First-principles data

crystal; case; method; remark; average BEC of Y along a [e]; average Born effective charge of Y along the b axis [e]; mean Z*cc(Y) [e]; average BEC of O along a [e]; average Born effective charge of O along the b axis [e]; mean Z*cc(O) [e]
rutile-type TiO₂ with 1 Y and 1 V substituted on the Ti sublattice per 16-formula-unit cell; lowest in energy of the arrangements tried, relaxed to σij = 0, P1 space group, indexed on the ideal rutile cell with a ≤ b; PBEsol on r²SCAN+rVV10 geometries; "not checked against measurements; the rutile cell can't hold a distortion that may lower it"; 4.08; 4.07; 5.38; -2.94; -2.94; -3.59